First-principles data

| crystal | symmetry | case | method | result |
|---|---|---|---|---|
| GaAlN2O8 | C2 | - | PBE | lowest optical phonon frequency at Γ (imaginary shown as negative) 109.2 1/cm; average high-frequency dielectric constant 2.991 |
| Ga2AlAs3 | No. 156 | +0.8% biaxial strain in the (0001) plane | PET-OMAD-S+D3(BJ) (machine-learned potential) | lowest optical phonon frequency at Γ (imaginary shown as negative) 51.51 1/cm |
| Nb2C | No. 164 | -0.5% biaxial strain in the (0001) plane | MACE-MPA-0 (machine-learned potential) | lowest optical phonon frequency at Γ (imaginary shown as negative) 154.6 1/cm |
| ordered Si0.5Sn0.5 | No. 160 | - | MACE-MPA-0 (machine-learned potential) | lowest optical phonon frequency at Γ (imaginary shown as negative) 35.00 1/cm |